First-principles data

(0001) surface of fluorinated α-Al2O3, 15.3 F atoms/nm², reaction Al* + F* + HCOOH(g) → Al(HCOO)* + HF(g) at a top Al atom (originally bonded to 3 O and 3 F), 1.37 nm² surface cell | r2SCAN+rVV10 (remark: not checked against measurements) | reaction energy of the ligand uptake step 0.62 eV
α-AlF3(01-12) (CN = 5 site), reaction AlCl* + F* + HCl(g) → AlCl2* + HF(g) at a top Al atom (originally bonded to 5 F), 1.92 nm² surface cell | HSE06-D3(BJ)//r2SCAN+rVV10 (remark: not checked against measurements; a state may be metastable) | reaction energy of the ligand uptake step 0.44 eV
HfF4 in amorphous form, reaction Hf(NMe2)* + F* + HNMe2(g) → Hf(NMe2)2* + HF(g) at a top Hf atom (originally bonded to 6 F), 1.39 nm² surface cell | RPBE//r2SCAN+rVV10 (remark: not checked against measurements; one site of one small amorphous model) | reaction energy of the ligand uptake step 1.74 eV
bare bixbyite-type Y2O3(111), reaction Y(hfac)2* + Hhfac(g) → Y(hfac)3* + H* (on O) at a top Y atom (originally bonded to 5 O), 1.94 nm² surface cell | HSE06-D3(BJ)//r2SCAN+rVV10 (remark: not checked against measurements; a state may be metastable) | reaction energy of the ligand uptake step -2.29 eV
InF3 surface with (01-12) orientation, reaction In(C2H5)* + F* + C2H6(g) → In(C2H5)2* + HF(g) at a top In atom (originally bonded to 6 F), 1.17 nm² surface cell | RPBE//r2SCAN+rVV10 (remark: not checked against measurements; a state may be metastable) | reaction energy of the ligand uptake step 1.86 eV
fivefold site of GaF3(01-12), reaction Ga(NMe2)2* + F* + Ga(NMe2)3(g) → Ga(NMe2)3* + GaF(NMe2)2(g) at a top Ga atom (originally bonded to 5 F), 2.01 nm² surface cell | rev-vdW-DF2//r2SCAN+rVV10 (remark: not checked against measurements; a state may be metastable) | reaction energy of the ligand uptake step -0.46 eV
F-covered monoclinic HfO2(-111), 18.3 F atoms/nm², reaction Hf(Me2amd)2* + F* + H(Me2amd)(g) → Hf(Me2amd)3* + HF(g) (Me2amd = N,N'-dimethylacetamidinate) at a top Hf atom (originally bonded to already come out onto the surface, 6.3 Å from its site, and has 6 F), surface: rebuilt, cell area: 1.31 nm² | r2SCAN+rVV10 (remark: not checked against measurements; includes a rearrangement of the surface; the surface has many rebuilt forms, and lower ones may exist; the surface is metastable, as it has a lower form) | reaction energy of the ligand uptake step 0.49 eV
bixbyite-structure In2O3(111) fluorinated to 3.4 F per nm², reaction In(acac)* + F* + Sn(acac)2(g) → In(acac)2* + SnF(acac)(g) at a top In atom (originally bonded to 3 O and 3 F), 1.78 nm² surface cell | HSE06-D3(BJ)//r2SCAN+rVV10 (remark: not checked against measurements; a state may be metastable) | reaction energy of the ligand uptake step -0.14 eV
bare anatase TiO2(101), reaction Ti(hfac)3* + Hhfac(g) → Ti(hfac)4* + H* (on O) at a top Ti atom (originally bonded to 5 O), 1.55 nm² cell | HSE06-D3(BJ)//r2SCAN+rVV10 (remark: not checked against measurements; a state may be metastable; crowded by its periodic images) | reaction energy of the ligand uptake step 0.05 eV
NiCl2(10-14), reaction Ni(NMe3)* + NMe3(g) → Ni(NMe3)2* at a top Ni atom (originally bonded to 5 Cl), 1.44 nm² cell | HSE06-D3(BJ)//r2SCAN+rVV10 (remark: not checked against measurements) | reaction energy of the ligand uptake step 0.13 eV
fluorinated monoclinic ZrO2(-111), with 18.0 F per nm², reaction ZrBr3* + F* + SiBr4(g) → ZrBr4* + SiFBr3(g) at a top Zr atom (originally bonded to already come out onto the surface, 6.4 Å from its site, and has 6 F), in a rebuilt form of the surface, 1.33 nm² cell | RPBE//r2SCAN+rVV10 (remark: not checked against measurements; a state may be metastable; includes a rearrangement of the surface; the surface has many rebuilt forms, and lower ones may exist; the surface is metastable, as it has a lower form) | reaction energy of the ligand uptake step 0.20 eV
pristine β-Ga2O3(010), reaction GaCl3(NH3)* + NH3(g) → GaCl3(NH3)2* at a top Ga atom (originally bonded to 3 O), 1.37 nm² surface cell | ωB97M-V//r2SCAN+rVV10 (remark: not checked against measurements; a state may be metastable; the surface is metastable, as it has a lower form) | reaction energy of the ligand uptake step -0.99 eV